{"formula": "tetragonal Ba2Sb", "sg": "I4/mmm", "case": "temperature: melting, phases: both", "xc": "ab initio molecular dynamics (r2SCAN, at a learned potential's melting point)", "AIMD crystal volume at the calculated melting temperature [Å³/atom]": 46.57}
{"formula": "monoclinic Ni2Y5", "sg": "C2/c", "case": "temperature: melting, phases: both", "xc": "ab initio molecular dynamics (r2SCAN, at a learned potential's melting point)", "AIMD crystal volume at the calculated melting temperature [Å³/atom]": 26.72}